Simulation summary

hexagonal InBN2 (#189) was studied in GW (G0W0@PBE), where its calculated band gap equals 1.79 eV.